* Ca2PtZn3Ga4 in P-4m2, neutral Ga-on-Ca antisite, 30-atom cell: HSE06 hybrid DFT average DOS within approximately ±0.4 eV of the Fermi level 0.355 states/eV per atom
* Ge7C in Pm: DFT (PBEsol) average DOS within approximately ±0.4 eV of the Fermi level 0.134 states/eV per atom
* RhCu in P4/nmm: HSE06 hybrid DFT average DOS within approximately ±0.4 eV of the Fermi level 0.582 states/eV per atom
* RuIr5 in Cmmm: DFT (PBEsol) average DOS within approximately ±0.4 eV of the Fermi level 0.870 states/eV per atom
* D024 TiPt3 in P63/mmc, Li substituting for Pt (site 2 of 2), 1 in 24: rev-vdW-DF2 average DOS within approximately ±0.4 eV of the Fermi level 0.560 states/eV per atom
* MgRhSi2 in Cmcm, Rh_{Si}^{0} center, 32-atom cell: TM average DOS within approximately ±0.4 eV of the Fermi level 0.326 states/eV per atom
* Mg4Y5Ag in P4/mmm, neutral Mg vacancy (8-fold site), 40-atom cell: mBEEF average DOS within approximately ±0.4 eV of the Fermi level 0.931 states/eV per atom
* TiRhP in P31m, Se_{P} center (next to 6 Rh and 3 Ti), 1 in 9: r2SCAN meta-GGA average DOS within approximately ±0.4 eV of the Fermi level 0.582 states/eV per atom
* La2CrAl3 in P63/mmc, W_{Cr} center, 1 in 6: HSE06 hybrid DFT average DOS within approximately ±0.4 eV of the Fermi level 0.476 states/eV per atom, spin polarization ratio near the Fermi energy -0.96 %, total magnetization of the cell 16.42 μB, maximum spin magnetic moment on a single atom 3.939 μB
* Zr2V3Ir in R-3m, Mo_{V} center, 1 in 12: DFT (PBEsol) (remark: doubtful: the average over energy may be far from the value at the Fermi level itself, and can even change the other way) average DOS within approximately ±0.4 eV of the Fermi level 0.877 states/eV per atom
* Hf3ZrFe4 in P4/mmm, Os substituting for Fe (next to 4 Hf and 4 Zr), 1 in 16: HSE06 hybrid DFT average DOS within approximately ±0.4 eV of the Fermi level 0.136 states/eV per atom
* Y3Te2S2 in P-1, V_{Y}^{0} center (next to 3 S and 3 Te), 35-atom cell: r2SCAN meta-GGA average DOS within approximately ±0.4 eV of the Fermi level 0.173 states/eV per atom